First-principles data

* LiNbO3-type ZnTiO3 [R3c]: MS-PBEl (remark: doubtful: it includes the strain energy of another functional's geometry) configurational energy relative to the ordered R-3 structure containing 25% unlike pairs 27.61 meV atom⁻¹
* orthorhombic BaSr<sub>2</sub>Ag<sub>4</sub> [Immm]: HSE06 hybrid DFT electronic DOS in a window of about ±0.2 eV centered on the Fermi energy 0.436 states/eV per atom
* Ca2Ir4ZnGe3 [P-4m2]: PET-OMAD-S (machine-learned potential) G<sub>VRH</sub> 40.09 GPa, aggregate Young's modulus Y (VRH) 109.9 GPa, stiffness matrix element C11 189.9 GPa, stiffness matrix element C12 97.96 GPa, stiffness matrix element C13 125.9 GPa, stiffness matrix element C33 200.7 GPa
* hexagonal PtAg<sub>3</sub> [P6<sub>3</sub>/mmc], P63/mmc before relaxation: PET-OMAD-S (machine-learned potential) G<sub>VRH</sub> 23.50 GPa, aggregate Young's modulus Y (VRH) 66.37 GPa, energy relative to the I4/mmm phase 166.2 meV atom⁻¹, ν (Hill average) 0.412, polycrystalline longitudinal sound velocity 3.598 km/s, speed of sound (shear waves, polycrystal) 1.392 km/s